DFT results

At the PBEsol level, tetragonal TlO (space group I4/mmm, no. 139) shows an E_form of -0.68 eV per atom.
At the HSE06 level, hexagonal WGeSi (space group P-62m, no. 189) shows an E_form of 0.41 eV per atom.